We ran DFT-PBEsol on a (110) film of VPt3Zn2 (about 8 Å thick ({110} on the underlying tetragonal axes)) and found that its lattice constant a is 3.911 Å, its lattice constant b is 10.93 Å, its mean distance to the nearest neighbour is 2.598 Å and its height between the outermost atoms is 6.252 Å. We ran DFT (r2SCAN) on orthorhombic Sc2Pd5Al (Pbam) and found that its lattice constant a is 5.591 Å, its lattice constant b is 10.96 Å and its lattice constant c is 4.116 Å. We ran DFT (r2SCAN) on Se substituting for S (4-fold site) in TiVS3 (P21/m) (1 in 18) and found that its lattice constant a is 6.048 Å, its lattice constant b is 3.330 Å, its lattice constant c is 8.565 Å, its mean distance from the doped site to its 4 nearest neighbours is 2.530 Å and its change in volume per atom is 0.701 %. We ran DFT (r2SCAN) on Re substituting for Sn in fluorite-type PtSn2 (Fm-3m) (1 in 16) and found that its lattice constant a is 6.446 Å, its mean distance from the doped site to its 4 nearest neighbours is 2.706 Å and its change in volume per atom is -1.601 %. When Er substituting for Al in In3Ga2AlAs6 (Pm) (1 in 4) is calculated with DFT-PBEsol, the lattice constant a is 7.205 Å, the lattice constant b is 4.190 Å, the lattice constant c is 10.27 Å, the mean distance from the doped site to its 4 nearest neighbours is 2.743 Å and the change in volume per atom is 1.599 %. When the point defect I_Se in monoclinic K2PdSe2 (C2/m) (site fraction 1/14) is calculated with DFT (r2SCAN), the lattice constant a is 8.387 Å, the lattice constant b is 9.715 Å, the lattice constant c is 3.801 Å, the mean distance from the doped site to its 2 nearest neighbours is 2.718 Å and the change in volume per atom is 1.806 %. When orthorhombic UMoB4 (Cmmm) is calculated with DFT-PBEsol, the lattice constant a is 7.281 Å, the lattice constant b is 9.284 Å and the lattice constant c is 3.620 Å. When orthorhombic ordered Ta0.1875Nb0.8125 (Amm2) is calculated with DFT (r2SCAN), the lattice constant a is 6.603 Å, the lattice constant b is 9.339 Å and the lattice constant c is 9.348 Å.